First-principles data

| Compound | Space group | Case | Functional | V/N [Å³/atom] |
|---|---|---|---|---|
| CdAl2GeSbAs3 | Cm | - | PBEsol | 25 |
| Ti2Ta5Hf | #139 | - | optB88-vdW | 18 |
| Sr4CdHgAs4 | #8 | under biaxial strain of +1% in the (001) plane | r2SCAN | 29 |
| AlScN2 | #12 | under biaxial strain of -3% in the (100) plane | PBEsol | 9 |